First-principles data

When Be$_{7}$ZnSn$_{8}$Sb$_{16}$ [I$\bar{4}$] is calculated with DFT-r2SCAN, the bulk elastic modulus is 51 GPa. When Y$_{3}$CBi [Cmmm] is calculated with DFT-r2SCAN, the bulk elastic modulus is 71 GPa. When Sr$_{3}$Ni$_{2}$Cu$_{4}$P$_{6}$ [Immm] is calculated with r²SCAN+rVV10, the bulk elastic modulus is 87 GPa. When CdIn2GeN4 [I-42m] is calculated with r²SCAN+rVV10, the bulk elastic modulus is 154 GPa. We ran r²SCAN+U on Cr$_{8}$HfMo$_{7}$F$_{48}$ [R$\bar{3}$] and found that its bulk elastic modulus is 29 GPa. We ran r²SCAN+rVV10 on RhAl$_{15}$Bi$_{8}$As$_{8}$ [C2] and found that its bulk elastic modulus is 59 GPa. We ran DFT-r2SCAN on Li$_{4}$CaP$_{2}$ [R$\bar{3}$m] and found that its bulk elastic modulus is 47 GPa. We ran DFT-r2SCAN on Sr$_{5}$Cu$_{2}$N$_{4}$ [P4/ncc] and found that its bulk elastic modulus is 57 GPa.